DFT results

Y2LaScSi4O14 (C2) by DFT-LDA => atomic volume 12.6 A^3/atom
Cd4Se2TeS (No. 6) by Stillinger-Weber (force field) => atomic volume 28.4 A^3/atom
Y3InGa2N6 (Cm) by DFT (PBEsol) => atomic volume 12.5 A^3/atom
K6CTe (No. 12) by MACE-MPA-0 (machine-learned potential) => atomic volume 49.8 A^3/atom
NiCoSi2 (No. 25) by DFT (PBE) => atomic volume 11.5 A^3/atom
ZnHg4Se5 (No. 160) by DFT (PBEsol) => atomic volume 27.5 A^3/atom
Ta6SnSi (Pm-3) by DFT (PBEsol) => atomic volume 17.3 A^3/atom
Ga2PAs (No. 156) by PET-MAD-S 1.6+D3(BJ) (machine-learned potential) => atomic volume 21.2 A^3/atom